formula, symmetry, case, method, remark, result
monoclinic HfO2, -, "Si dopant on a Hf site complexed with a Sc dopant on a Hf site, charge 0, spin 1/2, about C1 symmetry, nucleus: Sc with 6 O at 2.05 to 2.27 Å, part of the defect, 3.04 Å from the atom with the most spin", HSE06, "a lower, rearranged state exists", net spin on the atom (in its Voronoi cell) 0.002 electrons
diamond cubic Si, Fd-3m, "Ge at a substitutional site complexed with Au at a substitutional site, charge 0, spin 3/2, about C3v symmetry, nucleus: Si with 3 Si at 2.34 Å and 1 Au at 2.42 Å, 2.42 Å from the atom with the most spin, mean of 3 alike", HSE06, the ground state is unsure, net spin on the atom (in its Voronoi cell) 0.301 electrons; net s spin on the atom (in its PAW sphere) 0.013 electrons; net p spin on the atom (in its PAW sphere) 0.107 electrons; net d spin on the atom (in its PAW sphere) 0.007 electrons
cubic diamond (C), -, "Sn at a substitutional site complexed with N at a substitutional site, charge 0, spin 1/2, about Cs symmetry, nucleus: Sn with 1 N at 1.85 Å and 3 C at 1.88 to 1.92 Å, part of the defect, 2.61 Å from the atom with the most spin", HSE06, -, net spin on the atom (in its Voronoi cell) 0.005 electrons; net s spin on the atom (in its PAW sphere) -0.002 electrons; net p spin on the atom (in its PAW sphere) -0.006 electrons; net d spin on the atom (in its PAW sphere) 0.007 electrons; net f spin on the atom (in its PAW sphere) 0.007 electrons
wurtzite AlN, -, "O dopant on a N site complexed with a Hf dopant on an Al site, charge -1, spin 1/2, about Cs symmetry, nucleus: Hf with 1 O at 2.08 Å and 4 N at 2.09 to 2.84 Å, part of the defect and with the most spin", DD-PBE0 on HSE06 geometries, -, net spin on the atom (in its Voronoi cell) 0.405 electrons
monoclinic O2Zr, -, "Y dopant on a Zr site complexed with a Hf dopant on a Zr site, charge +1, spin 1, about C1 symmetry, nucleus: Y with 7 O at 2.17 to 2.37 Å, part of the defect, 2.37 Å from the atom with the most spin", r²SCAN on HSE06 geometries, -, net spin on the atom (in its Voronoi cell) -0.007 electrons
ZB InP, -, "Cd dopant on an In site complexed with a C dopant on a P site, charge -1, spin 1/2, about C3v symmetry, nucleus: P with 4 In at 2.55 to 2.61 Å, 3.93 Å from the atom with the most spin, mean of 3 alike", PBEsol on HSE06 geometries, -, net spin on the atom (in its Voronoi cell) 0.048 electrons
rutile GeO2, -, "Ir dopant on a Ge site, charge +1, spin 1, about D2h symmetry, nucleus: Ir with 6 O at 1.92 to 1.93 Å, part of the defect and with the most spin", DD-PBE0 on HSE06 geometries, -, net spin on the atom (in its Voronoi cell) 1.166 electrons
zinc-blende GaP, F-43m, "Ga-on-P antisite, charge -1, spin 1/2, about Cs symmetry, nucleus: Ga with 4 Ga at 2.35 to 2.52 Å, part of the defect and with the most spin", PBEsol on HSE06 geometries, -, net spin on the atom (in its Voronoi cell) 0.223 electrons
GaInO4Zn, P2/m, "Re dopant on a Ga site, Ga and Zn ordered in rows, charge +2, spin 1, about Cs symmetry, nucleus: Re with 5 O at 1.81 to 2.10 Å, part of the defect and with the most spin", PBEsol on HSE06 geometries, -, net spin on the atom (in its Voronoi cell) 1.299 electrons
cubic Y2O3, Ia-3, "Cl on O's site, charge -1, spin 1, about C1 symmetry, nucleus: Y with 6 O at 2.27 to 2.33 Å, 3.62 Å from the atom with the most spin", PBEsol on HSE06 geometries, -, net spin on the atom (in its Voronoi cell) 0.114 electrons
3C-CSi, -, "Rh dopant on a Si site, 3C polytype, charge 0, spin 1/2, about C3v symmetry, nucleus: Rh with 4 C at 1.99 to 2.03 Å, part of the defect and with the most spin", PBEsol on HSE06 geometries, -, net spin on the atom (in its Voronoi cell) 0.131 electrons
zircon (O4SiZr), -, "H interstitial defect complexed with a La dopant on a Zr site, charge +1, spin 1/2, about C1 symmetry, nucleus: Si with 4 O at 1.61 to 1.67 Å, 2.99 Å from the atom with the most spin", r²SCAN on HSE06 geometries, this charge is never the stable one, net spin on the atom (in its Voronoi cell) -0.005 electrons